At the r²SCAN level, Sb substituted on the Si site in the B20 CoSi(001)/O-terminated low-quartz SiO2(0001) coincidence interface (areal solute density 1/1.54 nm⁻², commensurate 8:7 surface cells, θ = 0°, ε(SiO2) = 2.9%, 1.8%) (remark: not checked against measurements; an idealized interface, with no sites tried inside the SiO2; the partner has distorted; the host has moments that may be an artifact; the interface was relaxed in a higher electronic state) shows a segregation energy at the most stable site, relative to a substitutional site in bulk CoSi (negative = favorable segregation) of -2.38 eV.
According to r2SCAN+rVV10, Co substituting for Si at the coincidence interface of B20 CoSi(001) with two sheets of graphene (substituting on the most open Si site, one antisite atom per 0.77 nm², matched at 4:15 surface cells, rotated by 15°, graphene strained by 0.8% and -3%) (remark: not checked against measurements; an idealized interface, with no sites tried inside the graphene; the host has moments that may be an artifact; the interface was relaxed in a higher electronic state) has an E_seg relative to a substitutional site in bulk CoSi (negative if bound) of -0.27 eV.